Calculated properties

Formula & Case & Theory & Remark & Ground-state QTAIM charge of Si [e] & Bader charge of Si with the core hole (hole charge included) [e] \\
\hline
pristine p(2×2)-reconstructed Si(100) with buckled dimers & surface Si atom (bonded to 3 Si, and to C of the adsorbate; 0.2 Å below the adsorbate-free surface's top heavy atom) beside reacted GaEt3 (split into C4H10Ga (on Si) and C2H5 (on Si)), surface concentration Γ = 0.85 nm⁻² & r2SCAN on r2SCAN+rVV10 geometries & other products may be lower & 0.83 & -0.63 \\
F-covered α-cristobalite SiO2(101) (F coverage = 4.9 nm⁻²) & surface Si atom (bonded to F and 3 O; 1.9 Å below the surface's top heavy atom; one of 4 alike) & r2SCAN on r2SCAN+rVV10 geometries & - & 3.24 & 3.55 \\